Computed values

Calculations on SrPbS2 (P4/nmm, #129) with r2SCAN yield a net magnetization of 0.00 μ_B/atom.

Calculations on the (105) facet of DyIr2Si2 (I4/mmm, #139) with r2SCAN yield a γ_surf of 1.92 J/m².

With HSE06+D3, we obtain for MnVOF5·4H2O (P1, #1) a theoretical band gap of 2.71 eV.

With r2SCAN, we obtain for high-temperature clinoenstatite (MgSiO3) (C2/c) an elongation of the equilibrium crystal habit of 1.34, an equilibrium crystal shape (ECS) flatness of 1.14, a percentage of total facet area from the dominant form in the equilibrium morphology of 56 %, a mean specific surface energy of the Wulff polyhedron of 1.27 J/m², a formation energy of a 5 nm nanoparticle of -2.953 eV/atom and a degree of sphericity of the equilibrium crystal habit of 0.887.